AuIn2 (P-3m1) by DFT (PBE) -> bulk elastic modulus 46 GPa
Fe₂Co₃Ni₃ (P4mm) by EAM (force field) -> bulk elastic modulus 160 GPa
GaB₂Al₃Sb₆ (P31m) by PET-OMat-S (machine-learned potential) -> bulk elastic modulus 56 GPa
Mo (Im-3m) by SCAN -> bulk elastic modulus 272 GPa; vs lab value: bulk modulus = 261.2 GPa (bcc, polycrystal, 298 K)
PbCaHf₂O₆ (P4/mmm) by MACE-MPA-0 (machine-learned potential) -> bulk elastic modulus 170 GPa
Ru₂FeTa (Fm3̄m) by PET-OMat-S (machine-learned potential) -> bulk elastic modulus 226 GPa
Ga3P2As (I-4m2) by DFT (PBEsol) -> bulk elastic modulus 80 GPa
Hf₃Sn₃N₈ (R3) by PET-OMat-S (machine-learned potential) -> bulk elastic modulus 126 GPa